Calculated properties

crystal	case	functional	remark	segregation energy at the most stable site, relative to a substitutional site in bulk Mo (negative = favorable segregation) [eV]
Si at the Σ17 (530)[001] symmetric tilt grain boundary in bcc Mo	one solute atom per 0.87 nm²	DFT-r2SCAN	this method missed its lab check	-0.64
Cl at the coincidence interface of Mo(110) with TiN(001)	one solute atom per 0.84 nm², matched at 12:10 surface cells, rotated by 26.2°, TiN strained by -1.9% and -4.1%	DFT-PBEsol	not checked against measurements; an idealized interface, with no sites tried inside the TiN	-2.43